Calculated properties

crystal  case  theory  remark  result
loss of one H atom from adsorbed N₂H₄ to the Ir(211) surface, leaving NH₂NH* and H*  -  r²SCAN+rVV10//rev-vdW-DF2  not checked against measurements  reaction energy for separately adsorbed reactants and products -0.63 eV
α-quartz SiO₂  pair made of an Al atom occupying a Si lattice site and a Cu interstitial, charge +1, spin 1/2, about C1 symmetry, nucleus: O with 1 Si at 1.64 Å, 1 Al at 1.81 Å and 1 Cu at 1.99 Å, 1.99 Å from the atom with the most spin  r²SCAN on HSE06 geometries  -  ¹⁷O NQCC 4.70 MHz; N↑ − N↓ in the atom's Voronoi cell 0.098 electrons